| compound | symmetry | system | functional | remark | result | observed |
|---|---|---|---|---|---|---|
| RuFe2Ni | P4/mmm | - | GGA-PBEsol | - | density of states N(E) averaged over approximately E_F ± 0.2 eV 1.209 states/eV per atom; average Fermi velocity 2.296 10⁵ m/s; spin polarization around the Fermi energy -11.21 %; maximum spin magnetic moment on a single atom 2.243 Bohr magnetons | - |
| Sn4S5Te3 | R3m | - | r²SCAN | - | density of states N(E) averaged over approximately E_F ± 0.4 eV 0.178 states/eV per atom | - |
| CuRu3 | Pm-3m | (111) facet, 4.3 Å thick | GGA-PBEsol | - | density of states N(E) averaged over approximately E_F ± 0.2 eV 1.358 states/eV per atom; spin polarization around the Fermi energy 25.67 %; maximum spin magnetic moment on a single atom 0.292 Bohr magnetons | - |
| Ba | Im-3m | neutral Ba vacancy, 32-atom cell, from the pure elements | GGA-PBEsol | - | formation energy E_f 1.2 eV | - |
| In | - | (001) thin film, thickness ≈ 14 Å | GGA-PBE | - | density of states N(E) averaged over approximately E_F ± 0.2 eV 0.482 states/eV per atom | - |
| InGa2AsSb2 | P3m1 | tellurium dopant on an antimony site (next to 1 Ga and 3 In), substituted fraction x = 1/8 | rSCAN | - | density of states N(E) averaged over approximately E_F ± 0.4 eV 0.114 states/eV per atom | - |
| SnGe7 | Amm2 | Al substituting for Sn, 1 in 4 | MACE-MPA-0 (machine-learned potential) | - | energy of substitution 0.0 eV | - |
| Hf6ZrInN8 | Fm-3m | - | GGA-PBE | - | computed band-gap energy 0.0 eV | - |
| Li15Si4 | I-43d | neutral vacant lithium site (13-fold site), 38-site supercell | GGA-PBEsol | doubtful | density of states N(E) averaged over approximately E_F ± 0.4 eV 0.300 states/eV per atom | - |
| SnSiGe2 | R3m | indium dopant on a tin site, substituted fraction x = 1/7 | GGA-PBEsol | - | cell parameter a 4.098 Å; lattice constant c 20.43 Å; average bond length at the dopant site (4 nearest neighbors) 2.573 Å; relative change in mean atomic volume -0.328 % | - |
| SnGeO4 | Cmmm | (010) facet, 6.6 Å thick | BLYP | - | ionisation energy 7.4 eV | - |
| ZrSeTe | P3m1 | freestanding sheet, 1L | BLYP | - | computed band-gap energy 0.0 eV | - |
| TaW | Cmmm | (010) facet, 9.2 Å thick | GGA-PBE | - | density of states N(E) averaged over approximately E_F ± 0.2 eV 0.831 states/eV per atom | - |
| SnS2 | Fd-3m | - | GGA-PBEsol | - | E_f -0.4 eV per atom | SnS2 (P-3m1): formation enthalpy = -153.5 kJ/mol (298 K) |
| Pb2PF | R-3m | (11-20) facet, 6.2 Å thick | PET-MAD-S 1.6 (machine-learned potential) | - | specific surface energy 0.6 J/m² | - |
| Sn3GeTe4 | Cm | (10-10) biaxial strain ε = +1.2% (a {211} plane of the underlying cubic structure) | GGA-PBEsol | - | cell parameter a 8.809 Å; unit-cell edge length b 8.865 Å; lattice constant c 6.230 Å | - |
| WMoTe3S | - | freestanding sheet | GGA-PBE | doubtful | electron affinity χ 3.6 eV | - |
| LiNbO3-type ZnSnO3 | R3c | aluminum dopant on a tin site, substituted fraction x = 1/8 | r²SCAN | - | total spin magnetic moment of the cell 1 Bohr magnetons; maximum spin magnetic moment on a single atom 0.095 Bohr magnetons | - |
| hcp Cd | P63/mmc | (0001) surface, 10.6 Å film | SCAN | doubtful: the k-mesh, or the interpolation on it, may be too coarse | work function 4.0 eV | Cd (P63/mmc): work function = 4.04 eV (approximate, photoelectric threshold) |
| Cd3HgSeTe3 | R3m | (11-20) facet, 6.8 Å thick | GGA-PBEsol | - | specific surface energy 0.3 J/m² | - |
| ScAlN2 | P3m1 | (11-20) surface, 5.0 Å film | GGA-PBEsol | - | computed lowest direct band-gap energy E_dir 1.829 eV | - |
| SrHg | - | (110) thin film, approximately 8 Å thick, with Lu on the outermost Sr sites | PBE+D3(BJ) | doubtful | density of states N(E) averaged over approximately E_F ± 0.2 eV 0.934 states/eV per atom | - |
| SnGeSe2 | Pmc21 | sheet, 3 layers | rev-vdW-DF2 | doubtful | ionisation energy 4.0 eV | - |
| PtCdAl2 | P-3m1 | (10-10) surface, 14.2 Å film | GGA-PBEsol | - | work function 4.1 eV | - |
| TiSiO4 | Pmn21 | - | optB86b-vdW | doubtful: it includes the strain energy of another functional's geometry | E_f -3.0 eV per atom | - |
| IrPd3 | Pm-3m | - | GGA-PBEsol | - | density of states N(E) averaged over approximately E_F ± 0.4 eV 1.428 states/eV per atom; Hill-averaged shear modulus G_H 97.57 GPa; Hill Young's modulus E_H 259.0 GPa; ω_max(Γ) of the simulation cell 231.7 cm⁻¹; intraband plasma frequency ω_p (isotropic average) 7.809 eV; directionally averaged resistivity–mean free path product 4.429 10⁻¹⁶ Ω m² | - |
| HfZr2N3 | I4/mmm | tantalum dopant on a hafnium site, substituted fraction x = 1/5 | PET-OMat-S (machine-learned potential) | - | energy of substitution 1.8 eV | - |
| MoSSe | Cm | freestanding sheet, 2-layer-thick film | r2SCAN+D3(BJ) | doubtful | electron affinity χ 4.2 eV | - |
| CuNiAl | I4mm | - | GGA-PBE | - | cell parameter a 2.942 Å; lattice constant c 8.424 Å; volumetric mass density 6.797 g/cm^3; ⟨d_NN⟩ 2.483 Å; minimum nearest-neighbour distance 2.457 Å | - |
| Hf2Ti2NbC4N | Imm2 | - | r2SCAN+rVV10 | - | density of states N(E) averaged over approximately E_F ± 0.4 eV 0.232 states/eV per atom | - |
| ZrScHg6 | P-6m2 | - | MACE-MPA-0 (machine-learned potential) | - | cell volume per atom 22 Å³/atom | - |
| FeCoB | Fmmm | (110) surface, 3.5 Å film | GGA-PBEsol | - | density of states N(E) averaged over approximately E_F ± 0.2 eV 0.834 states/eV per atom; spin polarization around the Fermi energy -46.83 %; maximum spin magnetic moment on a single atom 2.476 Bohr magnetons | - |